Computed values

Mn2 Ni5 Si1 (Pbam), point defect Mo_Mn, substituted fraction x = 1/8
functional: HSE06 hybrid DFT
remark: doubtful: it includes the strain energy of another functional's geometry
substitutional energy: 1.58 eV

TiCuAl6 (P4/mmm), Mg substituting for Ti, 1 in 4
functional: SG4
substitutional energy: 1.39 eV

C1 Ge3 Si1 (C2/m), point defect B_C, substituted fraction x = 1/6
functional: HSE06 hybrid DFT
substitutional energy: -1.44 eV

MgBi2O6 (P42/mnm), Nb substituting for Bi, 1 in 8
functional: HSE06 hybrid DFT
remark: doubtful: it includes the strain energy of another functional's geometry
substitutional energy: -7.01 eV

La2Pd4GeAs3 (C222), Si substituting for As (5-fold site), 1 in 9
functional: DFT (PBEsol)
substitutional energy: -0.02 eV

Ag2 Ca1 (Imma), point defect Zr_Ca, substituted fraction x = 1/8
functional: r2SCAN+SOC
remark: doubtful: it includes the strain energy of another functional's geometry
substitutional energy: 1.77 eV

SrSc2O4 (Cmcm), Bi substituting for Sc, 1 in 12
functional: r2SCAN meta-GGA
substitutional energy: 7.16 eV

Al2 C1 Ta3 (P4132), point defect In_Al, substituted fraction x = 1/8
functional: HSE06 hybrid DFT
remark: doubtful: it includes the strain energy of another functional's geometry
substitutional energy: 1.13 eV

Bi1 Li1 Sr1 (Pnma), point defect Ba_Sr, substituted fraction x = 1/8
functional: optB86b-vdW
remark: doubtful: it includes the strain energy of another functional's geometry
substitutional energy: 0.03 eV

AZTS (I-42m), point defect Au_Ag, substituted fraction x = 1/8
functional: DFT (PBEsol)
substitutional energy: 0.52 eV

Al5 Ti2 Zr1 (I4/mmm), point defect Sn_Al (next to 8 Al and 4 Zr), substituted fraction x = 1/25
functional: BEEF-vdW
remark: doubtful: it includes the strain energy of another functional's geometry
substitutional energy: 0.82 eV

CdI2-type hafnium(IV) telluride, point defect Sb_Te, substituted fraction x = 1/18
functional: SCAN+rVV10
substitutional energy: 1.41 eV

zircon scandium orthovanadate, point defect Ta_Sc, substituted fraction x = 1/6
functional: HSE06 hybrid DFT
substitutional energy: 2.68 eV

Rh3 W1 (P63/mmc), point defect In_W, substituted fraction x = 1/6
functional: HSE06 hybrid DFT
substitutional energy: 0.05 eV

Al1 In3 Sb4 (Cm), point defect P_Sb (site 6 of 8), substituted fraction x = 1/16
functional: r2SCAN meta-GGA
substitutional energy: -0.05 eV

O9 Pb2 Sr1 Ti3 (Pm), point defect Sn_Ti (site 2 of 3), substituted fraction x = 1/6
functional: r2SCAN+SOC
substitutional energy: 5.04 eV